Hf0.5Zr0.5O2 (polar orthorhombic Pca2₁) doped with Zn on 3.12% of the cation sublattice and charge-balanced by vacancies on 1.56% of O sites, single-domain (111) epitaxial film at +2% in-plane biaxial strain, single Zr16Hf15ZnO63 SQS, 1 ∥ long axis, 3 ∥ polarization defined relative to the fluorite phase by DFT-r2SCAN (remark: not checked against measurements) => elastic constant C44 75 GPa, elastic constant C55 55 GPa, elastic constant C66 94 GPa
cation-codoped polar orthorhombic ZrO2 containing Ca (6.25% of cation sites) and Ta (12.5% of cation sites), fully relaxed, one Zr26Ta4Ca2O64 special quasirandom structure (SQS), single-domain, x_1 along the long axis and x_3 along P, with P referenced to fluorite by DFT-r2SCAN (remark: not checked against measurements) => elastic constant C44 78 GPa, elastic constant C55 71 GPa, elastic constant C66 109 GPa
polar orthorhombic (Pca21) ZrO2 with Sc on 3.12% of the cation sites and H on 1.56% of the anion sites, stress-free, one quasi-random Zr31ScO63H cell, single domain, axis 1 the long one and 3 along the polarization as counted from fluorite by DFT-HSE06 (remark: not checked against measurements) => elastic constant C44 87 GPa, elastic constant C55 82 GPa, elastic constant C66 119 GPa
polar orthorhombic (Pca21) ZrO2 with Ho on 6.25% of the cation sites and compensating vacancies on 1.56% of the O sites, stress-free, one quasi-random Zr30Ho2O63 cell, single domain, axis 1 the long one and 3 along the polarization as counted from fluorite by r2SCAN+rVV10 (remark: not checked against measurements) => elastic constant C44 82 GPa, elastic constant C55 77 GPa, elastic constant C66 111 GPa
polar orthorhombic (Pca21) Hf0.5Zr0.5O2 with Tm on 12.5% of the cation sites and compensating vacancies on 3.12% of the O sites, stress-free, one quasi-random Hf14Zr14Tm4O62 cell, single domain, axis 1 the long one and 3 along the polarization as counted from fluorite by r2SCAN+rVV10 (remark: not checked against measurements) => elastic constant C44 74 GPa, elastic constant C55 64 GPa, elastic constant C66 100 GPa
polar orthorhombic (Pca2_1) HfO2, Y on 6.25% of cation sites, Ce on 3.12% of cation sites, compensating O vacancies on 1.56% of O sites, fully relaxed, one Hf29Y2CeO63 special quasirandom structure (SQS), single-domain, x_1 along the long axis and x_3 along P, with P referenced to fluorite by DFT-r2SCAN (remark: not checked against measurements) => elastic constant C44 87 GPa, elastic constant C55 80 GPa, elastic constant C66 116 GPa
polar orthorhombic (Pca21) Hf0.5Zr0.5O2 with Al on 3.12% of the cation sites and P on 3.12% of the cation sites, stress-free, one quasi-random Hf15Zr15AlPO64 cell, single domain, axis 1 the long one and 3 along the polarization as counted from fluorite by r2SCAN+rVV10 (remark: not checked against measurements) => elastic constant C44 77 GPa, elastic constant C55 64 GPa, elastic constant C66 100 GPa
polar orthorhombic (Pca21) Hf0.5Zr0.5O2 with Al on 3.12% of the cation sites and H on 1.56% of the anion sites, stress-free, one quasi-random Zr16Hf15AlO63H cell, single domain, axis 1 the long one and 3 along the polarization as counted from fluorite by r2SCAN+rVV10 (remark: not checked against measurements) => elastic constant C44 92 GPa, elastic constant C55 90 GPa, elastic constant C66 130 GPa
ZrO2 (polar orthorhombic Pca2₁) doped with Y on 12.5% of the cation sublattice and charge-balanced by vacancies on 3.12% of O sites, single-domain (001) epitaxial film at -2% in-plane biaxial strain, single Zr28Y4O62 SQS, 1 ∥ long axis, 3 ∥ polarization defined relative to the fluorite phase by DFT-PBEsol (remark: not checked against measurements; a more distorted form of the stress-free polar phase is lower; linear only in small strains) => elastic constant C44 62 GPa, elastic constant C55 65 GPa, elastic constant C66 103 GPa
Hf0.25Zr0.75O2 (polar orthorhombic Pca2₁) doped with Ba on 3.12% of the cation sublattice and charge-balanced by vacancies on 1.56% of O sites, fully relaxed, one Zr24Hf7BaO63 special quasirandom structure (SQS), single-domain, x_1 along the long axis and x_3 along P, with P referenced to fluorite by r2SCAN+rVV10 (remark: not checked against measurements) => elastic constant C44 87 GPa, elastic constant C55 85 GPa, elastic constant C66 116 GPa
polar orthorhombic (Pca21) ZrO2 with Nd on 6.25% of the cation sites and compensating vacancies on 1.56% of the O sites, (111) film at -2% biaxial strain, one quasi-random Zr30Nd2O63 cell, single domain, axis 1 the long one and 3 along the polarization as counted from fluorite by r2SCAN+rVV10 (remark: not checked against measurements) => elastic constant C44 78 GPa, elastic constant C55 74 GPa, elastic constant C66 108 GPa
polar orthorhombic (Pca21) ZrO2 with Ge on 6.25% of the cation sites and Ti on 6.25% of the cation sites, stress-free, one quasi-random Zr28Ge2Ti2O64 cell, single domain, axis 1 the long one and 3 along the polarization as counted from fluorite by DFT-PBEsol (remark: not checked against measurements) => elastic constant C44 71 GPa, elastic constant C55 45 GPa, elastic constant C66 93 GPa